* In3P2As (No. 44): r²SCAN lowest Γ-point phonon frequency excluding acoustic modes (imaginary reported as negative) 60.29 cm-1
* Ti3SiC4 (P-43m): PET-OMat-S (machine-learned potential) lowest Γ-point phonon frequency excluding acoustic modes (imaginary reported as negative) 209.3 cm-1
* orthorhombic silicon diselenide, +1.5% biaxial strain parallel to (001), zero out-of-plane strain: rev-vdW-DF2 lowest Γ-point phonon frequency excluding acoustic modes (imaginary reported as negative) 48.60 cm-1
* Hf2Ge2PI (No. 99): GGA-PBE lowest Γ-point phonon frequency excluding acoustic modes (imaginary reported as negative) 67.19 cm-1
* HfTi3Se8 (I-42m): MACE-MPA-0 (machine-learned potential) lowest Γ-point phonon frequency excluding acoustic modes (imaginary reported as negative) -46.20 cm-1
* Al4Te2SeS (No. 156), (0001) plane strained biaxially by -0.8%: PBE+D3(BJ) lowest Γ-point phonon frequency excluding acoustic modes (imaginary reported as negative) 22.97 cm-1
* greenockite (cadmium(II) sulfide), (0001) plane strained biaxially by -0.8%: GGA-PBE lowest Γ-point phonon frequency excluding acoustic modes (imaginary reported as negative) 44.75 cm-1
* CaGa2P2 (P63/mmc), +2.4% biaxial strain in the (0001) plane: revPBE lowest Γ-point phonon frequency excluding acoustic modes (imaginary reported as negative) 54.99 cm-1
* AlBN2 (No. 160): GGA-PBEsol lowest Γ-point phonon frequency excluding acoustic modes (imaginary reported as negative) 300.7 cm-1, mean electronic dielectric constant ε∞ 4.884, directionally averaged long-wavelength refractive index 2.210, ne − no -0.014
* θ-Al2O3 (C2/m), +3% biaxial strain in the (001) plane: rigid-ion Morse (force field) lowest Γ-point phonon frequency excluding acoustic modes (imaginary reported as negative) 182.0 cm-1
* AlInSc2N4 (No. 10): SevenNet-l3i5 (machine-learned potential) lowest Γ-point phonon frequency excluding acoustic modes (imaginary reported as negative) 90.73 cm-1
* cubic lanthanum aluminum oxide (No. 221), uniaxial strain ε = -1% along [110]: PET-OMAD-S (machine-learned potential) lowest Γ-point phonon frequency excluding acoustic modes (imaginary reported as negative) 97.50 cm-1
* Mg3SSe2 (No. 44): SevenNet-l3i5 (machine-learned potential) lowest Γ-point phonon frequency excluding acoustic modes (imaginary reported as negative) 73.19 cm-1
* Pd2ThSi2 (No. 139), (001) plane strained biaxially by +2.4%: SevenNet-l3i5 (machine-learned potential) lowest Γ-point phonon frequency excluding acoustic modes (imaginary reported as negative) 58.85 cm-1
* GeCO4 (No. 5): MACE-MPA-0+D3(BJ) (machine-learned potential) lowest Γ-point phonon frequency excluding acoustic modes (imaginary reported as negative) -35.45 cm-1
* Hg2STe (No. 115), lattice parameters set to Cd2STe values: GGA-PBEsol lowest Γ-point phonon frequency excluding acoustic modes (imaginary reported as negative) 13.72 cm-1
* MoW (No. 65), (100) plane strained biaxially by +2.4%: CHGNet 0.3.0 (machine-learned potential) lowest Γ-point phonon frequency excluding acoustic modes (imaginary reported as negative) 73.34 cm-1
* LuCsCl4 (No. 166): SevenNet-l3i5 (machine-learned potential) lowest Γ-point phonon frequency excluding acoustic modes (imaginary reported as negative) 26.70 cm-1
* Ag3SbSe3 (R3c): PET-OMat-S+D3(BJ) (machine-learned potential) lowest Γ-point phonon frequency excluding acoustic modes (imaginary reported as negative) 12.46 cm-1
* strontium hydride chloride (SrHCl) (No. 194): PET-OMAD-S (machine-learned potential) lowest Γ-point phonon frequency excluding acoustic modes (imaginary reported as negative) 84.52 cm-1
* AlTa (No. 187): GGA-PBE lowest Γ-point phonon frequency excluding acoustic modes (imaginary reported as negative) 169.0 cm-1
* Bi2PbTe4, ultrathin sheet: GGA-PBEsol lowest Γ-point phonon frequency excluding acoustic modes (imaginary reported as negative) 25.65 cm-1
* Sn3Ge3As8 (No. 146), uniaxial ε_[0001] = -3%, ε⊥ = 0: GGA-PBE lowest Γ-point phonon frequency excluding acoustic modes (imaginary reported as negative) 31.85 cm-1
* CuLi3 (No. 221): GGA-PBEsol lowest Γ-point phonon frequency excluding acoustic modes (imaginary reported as negative) 193.1 cm-1